| Compound | Symmetry | System | Theory | Result |
|---|---|---|---|---|
| Pd2TiZr | P4/mmm | ε_biax = -1% in the (001) plane | r2SCAN | a-axis lattice constant 3.070 Å; unit cell dimension c 7.154 Å; ρ 8.664 g/cm^3; mean nearest-neighbour (NN) spacing 2.737 Å; smallest first-neighbour distance of zirconium 2.987 Å; distance from Zr to its farthest first-shell neighbor 3.070 Å |
| Hf3N6Ta2W | P3m1 | +1.5% [11-20] uniaxial strain | r2SCAN | a-axis lattice constant 3.008 Å; unit cell dimension c 16.73 Å; ρ 14.62 g/cm^3; mean nearest-neighbour (NN) spacing 2.194 Å; smallest first-neighbour distance of nitrogen 2.165 Å; distance from N to its farthest first-shell neighbor 2.337 Å |
| SnGe4Si7 | P3m1 | - | r2SCAN | a-axis lattice constant 3.957 Å; unit cell dimension c 19.48 Å; ρ 3.809 g/cm^3; mean nearest-neighbour (NN) spacing 2.401 Å; smallest first-neighbour distance of tin 2.529 Å; distance from Sn to its farthest first-shell neighbor 2.595 Å |
| C10H6Cl2AuI4N2 | P-1 | - | r²SCAN+D3(BJ) | a-axis lattice constant 6.744 Å; b lattice parameter 8.584 Å; unit cell dimension c 8.827 Å; ρ 3.469 g/cm^3; mean nearest-neighbour (NN) spacing 1.465 Å; smallest first-neighbour distance of hydrogen 1.080 Å |